Computed values

SiO2 on Si(001) (model 3), Si atom (bonded to 3 Si at 2.35 to 2.50 Å; 2.1 Å from the defect's centre; 3.7 Å into the Si from the interface) at a Si vacancy (charge 0; 4.8 Å into the Si from the interface) in a stack / PBEsol ΔSCF on HSE06 geometries (remark: atoms' shifts narrowly missed their lab check; one small model of the interface; the frozen core made Si's shifts 12% too large in test molecules) / Si 2p XPS chemical shift from the mean binding energy inside the defect-free silicon: 0.15 eV / Si 2p ΔBE (initial-state part, ref. mean BE inside the Si without the defect): 0.53 eV / Si 2p XPS shift, screening part (ref. average peak position inside defect-free silicon): -0.38 eV